{"compound": "MoO2Br2 adsorbed on Si-terminated tetragonal MoSi2(112) precovered with 6.5 CH3 per nm²", "system": "1.24 nm² cell", "method": "rev-vdW-DF2", "remark": "the layer has a lower arrangement that the search missed; may include a further rebuilding of the surface; a rough estimate, and no saddle; the path's top lies elsewhere", "energy to press the molecule through the layer, relative to the gas [eV]": 0.26}